DFT results

When a single Nb atom adsorbed at a close-packed step of Mo(110) is calculated with transition-state theory on RPBE with r2SCAN+rVV10's prefactor (remark: the same calculation in r2SCAN+rVV10 missed its lab check on barriers), the rate per path of hopping on the terrace (25 °C) is 34000 s⁻¹, the rate per path of hopping on the terrace (100 °C) is 1.2e+06 s⁻¹, the rate per path of hopping on the terrace (250 °C) is 7.1e+07 s⁻¹ and the rate per path of hopping on the terrace (400 °C) is 6.8e+08 s⁻¹.

When a single In adatom at a triangular-microfacet step edge (B step) on the (111) face of Ag is calculated with transition-state theory on r2SCAN+rVV10 (remark: this method missed its lab check on barriers; only a scale, as the barrier is under 3 kT), the rate per path of hopping on the terrace (25 °C) is 1.9e+11 s⁻¹, the rate per path of hopping on the terrace (100 °C) is 2.6e+11 s⁻¹, the rate per path of hopping on the terrace (250 °C) is 3.8e+11 s⁻¹ and the rate per path of hopping on the terrace (400 °C) is 4.6e+11 s⁻¹.

When a single Fe atom adsorbed at a close-packed step of Ta(110) is calculated with transition-state theory on PBEsol (remark: the same calculation in r2SCAN+rVV10 missed its lab check on barriers), the rate per path of hopping on the terrace (25 °C) is 4300 s⁻¹, the rate per path of hopping on the terrace (100 °C) is 250000 s⁻¹, the rate per path of hopping on the terrace (250 °C) is 2.6e+07 s⁻¹ and the rate per path of hopping on the terrace (400 °C) is 3.3e+08 s⁻¹.

When a single Al adatom at a B step (with a triangular microfacet) of Mg(0001) is calculated with transition-state theory on PBEsol with r2SCAN+rVV10's prefactor (remark: the same calculation in r2SCAN+rVV10 missed its lab check on barriers; the adatom is metastable, as it's lower once it enters or rearranges the surface; only a scale, as the barrier is under 3 kT), the rate per path of hopping on the terrace (25 °C) is 9.1e+11 s⁻¹, the rate per path of hopping on the terrace (100 °C) is 1.1e+12 s⁻¹, the rate per path of hopping on the terrace (250 °C) is 1.3e+12 s⁻¹ and the rate per path of hopping on the terrace (400 °C) is 1.4e+12 s⁻¹.

When a single Hf adatom at an A step (with a square microfacet) of Hf(0001) is calculated with transition-state theory on PBEsol (remark: the same calculation in r2SCAN+rVV10 missed its lab check on barriers; the search for paths was incomplete; only a scale, as the barrier is under 3 kT), the rate per path of hopping on the terrace (25 °C) is 2.8e+11 s⁻¹, the rate per path of hopping on the terrace (100 °C) is 3.6e+11 s⁻¹, the rate per path of hopping on the terrace (250 °C) is 4.8e+11 s⁻¹ and the rate per path of hopping on the terrace (400 °C) is 5.7e+11 s⁻¹.

We ran transition-state theory on PBEsol on a single Al atom adsorbed at a close-packed step of Nb(110) (remark: the same calculation in r2SCAN+rVV10 missed its lab check on barriers) and found that its rate per path of hopping on the terrace (25 °C) is 1.2e+08 s⁻¹, its rate per path of hopping on the terrace (100 °C) is 9.6e+08 s⁻¹, its rate per path of hopping on the terrace (250 °C) is 9.8e+09 s⁻¹ and its rate per path of hopping on the terrace (400 °C) is 3.6e+10 s⁻¹.

When the In monomer at an A step (square microfacet) on Rh(111) is calculated with transition-state theory on RPBE with PBEsol's prefactor (remark: the same calculation in r2SCAN+rVV10 missed its lab check on barriers; only a scale, as the barrier is under 3 kT), the rate per path of hopping on the terrace (25 °C) is 1.4e+11 s⁻¹, the rate per path of hopping on the terrace (100 °C) is 2.1e+11 s⁻¹, the rate per path of hopping on the terrace (250 °C) is 3.5e+11 s⁻¹ and the rate per path of hopping on the terrace (400 °C) is 4.7e+11 s⁻¹.

We ran transition-state theory on RPBE on a single Al atom adsorbed at a close-packed step of Ni(100) (remark: the same calculation in r2SCAN+rVV10 missed its lab check on barriers) and found that its rate per path of hopping on the terrace (25 °C) is 230 s⁻¹, its rate per path of hopping on the terrace (100 °C) is 29000 s⁻¹, its rate per path of hopping on the terrace (250 °C) is 7.3e+06 s⁻¹ and its rate per path of hopping on the terrace (400 °C) is 1.6e+08 s⁻¹.

We ran transition-state theory on PBEsol on the Ta monomer at an A step (square microfacet) on Pt(111) (remark: the same calculation in r2SCAN+rVV10 missed its lab check on barriers; the adatom is metastable, as it's lower once it enters or rearranges the surface; only a scale, as the barrier is under 3 kT) and found that its rate per path of hopping on the terrace (400 °C) is 2.8e+11 s⁻¹.

When a single In adatom at a triangular-microfacet step edge (B step) on the (0001) face of Ru is calculated with transition-state theory on r2SCAN+rVV10 with PBEsol's prefactor (remark: this method missed its lab check on barriers; the slab's magnetism may be an artefact; only a scale, as the barrier is under 3 kT), the rate per path of hopping on the terrace (100 °C) is 8.9e+10 s⁻¹, the rate per path of hopping on the terrace (250 °C) is 1.9e+11 s⁻¹ and the rate per path of hopping on the terrace (400 °C) is 2.9e+11 s⁻¹.

When a single Co adatom at a triangular-microfacet step edge (B step) on the (0001) face of Ti is calculated with transition-state theory on r2SCAN+rVV10 with PBEsol's prefactor (remark: this method missed its lab check on barriers; the program warned about an electronic state), the rate per path of hopping on the terrace (25 °C) is 7.8e+09 s⁻¹, the rate per path of hopping on the terrace (100 °C) is 2.6e+10 s⁻¹ and the rate per path of hopping on the terrace (250 °C) is 1e+11 s⁻¹.

When a single Fe adatom at a triangular-microfacet step edge (B step) on the (111) face of Pd is calculated with transition-state theory on r2SCAN+rVV10 with PBEsol's prefactor (remark: this method missed its lab check on barriers; the adatom is metastable, as it's lower once it enters or rearranges the surface; the slab's magnetism may be an artefact), the rate per path of hopping on the terrace (25 °C) is 2e+10 s⁻¹ and the rate per path of hopping on the terrace (100 °C) is 5.5e+10 s⁻¹.

When a single Ti adatom at a close-packed step of W(110) is calculated with transition-state theory on PBEsol with r2SCAN+rVV10's prefactor (remark: the same calculation in r2SCAN+rVV10 missed its lab check on barriers), the rate per path of hopping on the terrace (25 °C) is 14000 s⁻¹, the rate per path of hopping on the terrace (100 °C) is 650000 s⁻¹, the rate per path of hopping on the terrace (250 °C) is 5.4e+07 s⁻¹ and the rate per path of hopping on the terrace (400 °C) is 6.2e+08 s⁻¹.

We ran transition-state theory on RPBE with r2SCAN+rVV10's prefactor on a single Mg adatom at a B step (with a triangular microfacet) of Cu(111) (remark: the same calculation in r2SCAN+rVV10 missed its lab check on barriers; only a scale, as the barrier is under 3 kT) and found that its rate per path of hopping on the terrace (25 °C) is 9e+11 s⁻¹, its rate per path of hopping on the terrace (100 °C) is 1e+12 s⁻¹, its rate per path of hopping on the terrace (250 °C) is 1.3e+12 s⁻¹ and its rate per path of hopping on the terrace (400 °C) is 1.4e+12 s⁻¹.

When a single Zn adatom at an A step (with a square microfacet) of Zn(0001) is calculated with transition-state theory on r2SCAN+rVV10 (remark: this method missed its lab check on barriers; only a scale, as the barrier is under 3 kT), the rate per path of hopping on the terrace (25 °C) is 4.1e+11 s⁻¹, the rate per path of hopping on the terrace (100 °C) is 4.6e+11 s⁻¹, the rate per path of hopping on the terrace (250 °C) is 5.4e+11 s⁻¹ and the rate per path of hopping on the terrace (400 °C) is 5.9e+11 s⁻¹.

When the Mg monomer at an A step (square microfacet) on Co(0001) is calculated with transition-state theory on RPBE (remark: the same calculation in r2SCAN+rVV10 missed its lab check on barriers; only a scale, as the barrier is under 3 kT), the rate per path of hopping on the terrace (25 °C) is 6.3e+11 s⁻¹, the rate per path of hopping on the terrace (100 °C) is 7.4e+11 s⁻¹, the rate per path of hopping on the terrace (250 °C) is 8.8e+11 s⁻¹ and the rate per path of hopping on the terrace (400 °C) is 9.7e+11 s⁻¹.